[HSE06 hybrid DFT] Ge4SeTe3 (space group Cm, monoclinic), +1.8% [010]/[001] shear strain: ⟨d_NN⟩ = 2.707 Å, shortest bond length from Te to its first coordination sphere = 2.778 Å, longest center-to-vertex distance in the Te coordination polyhedron = 3.353 Å
[HSE06 hybrid DFT] Rb2TaNbO6 (space group Imm2, orthorhombic), +2.25% [010]/[100] shear strain: ⟨d_NN⟩ = 2.078 Å, shortest bond length from O to its first coordination sphere = 1.856 Å, longest center-to-vertex distance in the O coordination polyhedron = 2.006 Å
[r2SCAN meta-GGA] Mo2InGaO8 (space group Imm2), +3% shear strain between [001] and [010]: ⟨d_NN⟩ = 1.959 Å, shortest bond length from Mo to its first coordination sphere = 1.865 Å, longest center-to-vertex distance in the Mo coordination polyhedron = 2.049 Å
[r2SCAN meta-GGA] Mn7S2Te5 (space group R3m, rhombohedral), cell parameters taken from Zn7S2Te5: ⟨d_NN⟩ = 2.523 Å, mean distance between the manganese site and the 4 closest atoms = 2.577 Å
[r2SCAN meta-GGA] TiNb4 (space group C2/m, monoclinic), uniaxial [100] strain of +1.6%, laterally clamped: ⟨d_NN⟩ = 2.821 Å, shortest bond length from Ti to its first coordination sphere = 2.821 Å, longest center-to-vertex distance in the Ti coordination polyhedron = 3.309 Å
[r2SCAN meta-GGA] Ir2NiCuAl2 (space group P4mm), -3.6% uniaxial strain along [110], other dimensions held: ⟨d_NN⟩ = 2.458 Å, shortest bond length from Ni to its first coordination sphere = 2.389 Å, longest center-to-vertex distance in the Ni coordination polyhedron = 2.917 Å
[r2SCAN meta-GGA] CdMgSeTe (space group Pmn21), on the lattice of HgMgSeTe: ⟨d_NN⟩ = 2.666 Å, mean distance between the cadmium site and the 4 closest atoms = 2.786 Å
[DFT (PBEsol)] Pt2Co3Ni2Al7 (space group P2/m, monoclinic), +3% [010]/[100] shear strain: ⟨d_NN⟩ = 2.457 Å, shortest bond length from Pt to its first coordination sphere = 2.569 Å, longest center-to-vertex distance in the Pt coordination polyhedron = 2.940 Å